Calculated properties

Q: What does r2SCAN give for Hf3Fe2Ag (P4/mmm)?
A: The Bader volume averaged over Hf sites is 14.9 Å3, the Bader volume averaged over Fe sites is 17.6 Å3 and the Bader volume averaged over Ag sites is 22.5 Å3.

Task: estimate the r2SCAN result for Mo6 Ti1 V2 (C2/m, No. 12).
Answer: Bader volume averaged over Ti sites 10.1 Å3, Bader volume averaged over V sites 11.6 Å3 and Bader volume averaged over Mo sites 17.1 Å3

Task: estimate the r2SCAN result for Ge1 Sr1 Zn1 (P-6m2, No. 187).
Answer: Bader volume averaged over Sr sites 20.4 Å3, Bader volume averaged over Zn sites 22.0 Å3 and Bader volume averaged over Ge sites 31.5 Å3

Q: What does r2SCAN+rVV10 give for C2H5N2Cl (Cmc21)?
A: The Bader volume averaged over C sites is 8.7 Å3, the Bader volume averaged over H sites is 3.7 Å3, the Bader volume averaged over N sites is 16.7 Å3 and the Bader volume averaged over Cl sites is 34.5 Å3.

Q: What does r2SCAN give for C1 O5 Sc6 (C2/m, No. 12)?
A: The Bader volume averaged over Sc sites is 9.4 Å3, the Bader volume averaged over C sites is 15.7 Å3 and the Bader volume averaged over O sites is 12.6 Å3.

Q: What does r2SCAN give for BaMg6Sn6 (Immm)?
A: The Bader volume averaged over Ba sites is 26.9 Å3, the Bader volume averaged over Mg sites is 7.9 Å3 and the Bader volume averaged over Sn sites is 43.4 Å3.

Task: estimate the r2SCAN result for BaLaRh2In4 (Amm2).
Answer: Bader volume averaged over Ba sites 25.3 Å3, Bader volume averaged over La sites 24.2 Å3, Bader volume averaged over Rh sites 23.4 Å3 and Bader volume averaged over In sites 24.6 Å3

Q: What does r2SCAN give for Ca1 Co3 P2 (C2/m, No. 12)?
A: The Bader volume averaged over Ca sites is 12.6 Å3, the Bader volume averaged over Co sites is 11.4 Å3 and the Bader volume averaged over P sites is 17.3 Å3.

Task: estimate the r2SCAN result for ScCu8Zn4 (I4/mmm).
Answer: Bader volume averaged over Sc sites 11.7 Å3, Bader volume averaged over Cu sites 13.6 Å3 and Bader volume averaged over Zn sites 12.5 Å3

Q: What does r2SCAN give for Ga1 Pd1 Y4 (C2/c, No. 15)?
A: The Bader volume averaged over Y sites is 22.6 Å3, the Bader volume averaged over Pd sites is 32.2 Å3 and the Bader volume averaged over Ga sites is 39.6 Å3.

Task: estimate the r2SCAN result for Ba1 F11 Y3 (P-1, No. 2).
Answer: Bader volume averaged over Ba sites 22.0 Å3, Bader volume averaged over Y sites 11.9 Å3 and Bader volume averaged over F sites 13.2 Å3

Task: estimate the r2SCAN result for Ca3AgSn12 (P4/mmm).
Answer: Bader volume averaged over Ca sites 14.5 Å3, Bader volume averaged over Ag sites 21.3 Å3 and Bader volume averaged over Sn sites 29.7 Å3

Q: What does r2SCAN give for Na3Al(PO4)2 (C2/m)?
A: The Bader volume averaged over Na sites is 8.1 Å3, the Bader volume averaged over Al sites is 3.2 Å3, the Bader volume averaged over P sites is 2.7 Å3 and the Bader volume averaged over O sites is 14.7 Å3.

Task: estimate the r2SCAN result for Al1 C2 Ge1 Zr4 (P-6m2, No. 187).
Answer: Bader volume averaged over Zr sites 14.0 Å3, Bader volume averaged over Al sites 26.0 Å3, Bader volume averaged over Ge sites 24.6 Å3 and Bader volume averaged over C sites 14.6 Å3

Q: What does r2SCAN give for Mn3 Rh4 Si1 (I4/mmm, No. 139)?
A: The Bader volume averaged over Mn sites is 10.1 Å3, the Bader volume averaged over Rh sites is 16.7 Å3 and the Bader volume averaged over Si sites is 11.2 Å3.

Q: What does r2SCAN give for Ti1 Y1 Zn2 (P4/mmm, No. 123)?
A: The Bader volume averaged over Y sites is 17.0 Å3, the Bader volume averaged over Ti sites is 13.3 Å3 and the Bader volume averaged over Zn sites is 22.4 Å3.

Q: What does r2SCAN+rVV10 give for Ca1 P4 Sr2 (Fdd2, No. 43)?
A: The Bader volume averaged over Sr sites is 19.0 Å3, the Bader volume averaged over Ca sites is 14.6 Å3 and the Bader volume averaged over P sites is 30.0 Å3.

Task: estimate the r2SCAN result for Au1 Nb2 Ru1 (I4/mmm, No. 139).
Answer: Bader volume averaged over Nb sites 13.9 Å3, Bader volume averaged over Ru sites 17.8 Å3 and Bader volume averaged over Au sites 19.8 Å3

Task: estimate the r2SCAN result for TiPd6Au5 (Cmmm).
Answer: Bader volume averaged over Ti sites 9.5 Å3, Bader volume averaged over Pd sites 15.6 Å3 and Bader volume averaged over Au sites 17.6 Å3

Task: estimate the r2SCAN+rVV10 result for Ga1 La2 Sb1 (Cmcm, No. 63).
Answer: Bader volume averaged over La sites 25.8 Å3, Bader volume averaged over Ga sites 32.6 Å3 and Bader volume averaged over Sb sites 44.3 Å3

Q: What does r2SCAN give for B2 Co1 Fe4 P1 (I4/mcm, No. 140)?
A: The Bader volume averaged over Fe sites is 9.5 Å3, the Bader volume averaged over Co sites is 9.0 Å3, the Bader volume averaged over B sites is 7.7 Å3 and the Bader volume averaged over P sites is 13.4 Å3.

Q: What does r2SCAN+rVV10 give for Au1 Ba1 P1 (Cmcm, No. 63)?
A: The Bader volume averaged over Ba sites is 26.5 Å3, the Bader volume averaged over Au sites is 27.7 Å3 and the Bader volume averaged over P sites is 27.6 Å3.

Q: What does r2SCAN give for Ge2 O7 Rb6 (P21/c, No. 14)?
A: The Bader volume averaged over Rb sites is 26.1 Å3, the Bader volume averaged over Ge sites is 8.2 Å3 and the Bader volume averaged over O sites is 18.5 Å3.

Q: What does r2SCAN+rVV10 give for As1 P1 (C2/m, No. 12)?
A: The Bader volume averaged over As sites is 24.1 Å3 and the Bader volume averaged over P sites is 22.9 Å3.